When the (1 1 2) SnCdSb2 surface (space group I-42d, #122) is calculated with r²SCAN+rVV10, the surface energy σ is 0.61 J m-2. When IrAu3OF4 (space group P-1, #2) is calculated with r²SCAN (remark: the magnetic order is undecided), the magnetic moment per atom is 0.05 Bohr magnetons per atom. When Sn8CrTi3 (space group C2, #5) is calculated with r²SCAN, the magnetic moment per atom is 0.00 Bohr magnetons per atom. When LaSn3Si3 (space group Cmc21) is calculated with r²SCAN, the density is 5.67 g cm⁻³, the E_compound − E_competing phases is 247 meV per atom, the crystal binding energy relative to isolated atoms is 4.03 eV per atom and the DOS at EF is 0.38 per eV per atom. We ran r²SCAN on InCu2LaO5 (space group P-1, #2) and found that its ΔHf is -1.84 eV per atom. We ran r²SCAN on InGe3N3 (space group P2_1/m, #11) and found that its ΔHf is -0.04 eV per atom. We ran PBEsol on In7Ge3 (space group P-3, #147) and found that its ΔHf is 0.03 eV per atom. When NbMnB (space group P-62m) is calculated with r²SCAN, the G-modulus is 196 GPa and the Young's modulus is 479 GPa. When NiCo4B (space group Cmcm, #63) is calculated with r²SCAN, the G-modulus is 100 GPa and the Young's modulus is 260 GPa. We ran r²SCAN on ZrCu2O5 (space group Cc, #9) and found that its magnetic moment per atom is 0.00 Bohr magnetons per atom. When ordered Mg0.5Cd0.5As4 (space group P-1, #2) (start: HSE06) is calculated with G0W0 from HSE06 with spin-orbit coupling, the G0W0 class margin is 1.00 eV, the E_inv (G0W0, negative for inverted bands) is 1.00 eV and the lasting inversion energy E_inv at the G_0W_0 level is 1.00 eV. We ran r²SCAN+U on Fe2Li3O5 (space group Cm, #8) and found that its density is 4.10 g cm⁻³ and its E_compound − E_competing phases is 5 meV per atom. We ran r²SCAN on ordered Sc0.8In0.2N (space group I4/m, #87) and found that its calculated direct gap Eg^dir is 1.84 eV. We ran r²SCAN+rVV10 on MoYSbO7 (space group P2_1/c, #14) and found that its calculated direct gap Eg^dir is 2.28 eV. We ran r²SCAN on monoclinic silver antimony sulfide (space group C2/c, #15) and found that its magnetic moment per atom is 0.00 Bohr magnetons per atom. When AuGeSe3 (space group P4/nmm, #129) is calculated with r²SCAN+rVV10, the density is 8.04 g cm⁻³, the E_compound − E_competing phases is 188 meV per atom, the crystal binding energy relative to isolated atoms is 3.22 eV per atom and the DOS at EF is 0.38 per eV per atom. We ran r²SCAN+rVV10 on ZrScAg3Te5 (space group P-1, #2) and found that its cell volume per atom is 26.7 A^3/atom. We ran r²SCAN+U on SrCuFeO3 (space group Cmce) and found that its magnetic moment per atom is 0.00 Bohr magnetons per atom. When Fe2TaAs3 (space group Pmn2_1, #31) is calculated with r²SCAN+rVV10, the density is 9.48 g cm⁻³, the E_compound − E_competing phases is 50 meV per atom, the crystal binding energy relative to isolated atoms is 4.84 eV per atom and the DOS at EF is 0.25 per eV per atom. We ran r²SCAN on Pd7Se4 (space group P2_12_12, #18) and found that its density is 9.12 g cm⁻³, its E_compound − E_competing phases is -6 meV per atom, its crystal binding energy relative to isolated atoms is 3.83 eV per atom and its DOS at EF is 0.44 per eV per atom. Measurements on it find a density of 9.39 g/cm³ (annealed at 405 C). We ran r²SCAN+rVV10 on TaSnGaS5 (space group P4/nmm, #129) and found that its cell volume per atom is 25.0 A^3/atom. When Cr6Co3NiSi2C2 (space group R-3m) (double counting: fixed, bands: r2scan, kelvin: 600) is calculated with r²SCAN+DMFT at 600 K with a fixed double counting, paramagnetic, the energy gap from paramagnetic DMFT is 0.0 eV. When Al3Cu5F24 (space group C2/m, #12) is calculated with r²SCAN+U, the density is 2.99 g cm⁻³ and the E_compound − E_competing phases is 32 meV per atom. When Mn3V2 (space group C2/m, #12) is calculated with r²SCAN, the highest magnetic moment on any atom is 3.27 μ_B, the saturation magnetization is 0.00 T and the spin polarization ratio at the Fermi energy (absolute value) is 0.00 %.